Calculated properties

Ni13Pd2Ta5 in I4/m, No. 87 was studied in r²SCAN, where its heat of formation equals -0.34 eV atom⁻¹.
Within r²SCAN, the (221) surface of L12 MnPt3 in Pm-3m is found to have a specific surface energy of 1.99 J m-2.
AlHfTe in P4/nmm, No. 129 was studied in r²SCAN, where its atomic volume equals 21.9 Å³/atom.
Dy2Ge2O7 in P41212 was studied in a learned potential, on slabs that it relaxed and DFT didn't, where its mean surface energy γ of the equilibrium morphology (slabs relaxed by ML force field, not by DFT) equals 1.37 J m-2, its Wulff area fraction of the main facet family from slabs relaxed with a machine-learning potential but not with DFT equals 60 %, its equilibrium morphology flatness from MLFF-optimised slabs without DFT re-optimisation equals 1.15, its elongation of the Wulff construction from slabs optimized with a machine learning interatomic potential but not with DFT equals 1 and its sphericity of the equilibrium crystal shape from slabs relaxed with a machine-learning potential rather than DFT equals 0.92.
Within r²SCAN, BNiTa in Cmcm, No. 63 is found to have a bulk modulus B of 273 GPa.
Cu4Dy2Mg2S9Sr2 in C2/m, No. 12 was studied in r²SCAN, where its density equals 4.81 g/cm3, its E_hull (compound itself excluded from the hull) equals 61 meV atom⁻¹ and its density of states at the Fermi level equals 0.04 per eV per atom.
Al3GaO6 in P-1, No. 2 was studied in r²SCAN, where its elongation of the Wulff shape equals 1.4, its flatness of the Wulff construction equals 1.33, its percentage area of the main crystallographic form in the equilibrium habit equals 42 %, its area-averaged γ of the equilibrium crystal shape (ECS) equals 1.11 J m-2, its energy of formation of a 5 nm nanocrystal equals -2.894 eV atom⁻¹ and its equilibrium morphology sphericity equals 0.82.
Within HSE, HfN4SiTi in P4122, No. 91 is found to have a calculated electronic band gap of 0.25 eV.
Within r²SCAN, InGaN2 in P3m1 is found to have an atomic volume of 13.4 Å³/atom.
CaHf2N4Zr in P21/m, No. 11 was studied in r²SCAN, where its atomic volume equals 12.3 Å³/atom.
Within r²SCAN, GeSSc2 in R-3m, No. 166 is found to have a modulus of rigidity of 52 GPa and a Young modulus of 129 GPa.
Co2Ge3Ni in Cmmm, No. 65 was studied in r²SCAN (remark: the magnetic order is undecided), where its magnetic moment equals 0.00 μB per atom.
Within r²SCAN, Ni3P40Si19Zn18 in P1, No. 1 is found to have a bulk modulus B of 94 GPa.
Lu8O11 in Cc, No. 9 was studied in HSE, where its calculated minimum direct band gap equals 2.08 eV.
Within HSE, Ba10(AsO4)6(O2) in P-3 is found to have a calculated electronic band gap of 4.05 eV.
The (112) surface of CaIrZn in Cmcm was studied in r²SCAN, where its work function φ equals 3.29 eV.
HfW2O8 in P-31c was studied in r2SCAN+rVV10, where its heat of formation equals -2.68 eV atom⁻¹.
BiFeO4 in P2/c (start: HSE06) was studied in DFT (HSE06), where its Eg (HSE06 starting point for G₀W₀) equals 1.34 eV.
HgS2Se2Y2 in P-3m1, No. 164 was studied in r2SCAN+rVV10, where its magnetic moment equals 0.00 μB per atom.
Within r2SCAN+rVV10, diaspore-type gallium oxyhydroxide is found to have a density of 5.26 g/cm3, an E_hull (compound itself excluded from the hull) of -19 meV atom⁻¹ and a cohesive energy (E_coh) of 4.55 eV atom⁻¹. When it is measured, the density is 5.23 g/cm³ (orthorhombic, 298 K).
Within HSE, Na3O6Sr2Ta in Fddd, No. 70 is found to have a calculated minimum direct band gap of 5.45 eV and a bandgap calculated with spin–orbit coupling (SOC) of 5.41 eV.
An isolated Cu solute atom in N4ScTi4 in P2/c, No. 13 was studied in r²SCAN, where its E_sol(Cu) equals 2.64 eV, its ΔH_sol(Cu) at saturation equals 2.72 eV, its change in supercell volume due to one Cu atom equals 9.8 Å3 and its change in heat of solution ΔH_sol on going from the elemental reference to saturation equals 0.07 eV.
Fe4GeSiB2 in I4/mcm was studied in r²SCAN, where its heat of formation equals -0.06 eV atom⁻¹.
CrGe2 in I4/mcm, No. 140 was studied in r²SCAN, where its atomic volume equals 15.6 Å³/atom.